First-principles data

| compound | case | method | remark | log10 of the bimolecular rate constant in cm³/(molecule·s) at 100 °C (high-pressure limit) | log10 of the bimolecular rate constant in cm³/(molecule·s) at 200 °C (high-pressure limit) | log10 of the bimolecular rate constant in cm³/(molecule·s) at 300 °C (high-pressure limit) | log10 of the bimolecular rate constant in cm³/(molecule·s) at 400 °C (high-pressure limit) |
|---|---|---|---|---|---|---|---|
| the gas-phase protolysis Ir(CH3O)2F4 + CH3OH → Ir(CH3O)3F3 + HF | - | transition-state theory with Eckart tunneling on PBE0-D3(BJ)//ωB97X-D3(BJ) | the same calculation in ωB97M-V missed its lab check on rates; strong spin-orbit coupling is left out | -32.2 | -28.3 | -25.7 | -23.8 |
| gas-phase reaction Hf(MeCp)2(CH3)2 + Si(OH)2(OSiH3)2 → Hf(OSi(OH)(OSiH3)2)(MeCp)2(CH3) + CH4 | second reactant: a molecular model of a geminal silanol; surface modeled: silica | transition-state theory with Eckart tunneling on PW6B95-D3(BJ)//ωB97X-D3(BJ) | not checked against measurements; overstated, as the saddle lies below the reactants | -17.2 | -17.4 | -17.6 | -17.7 |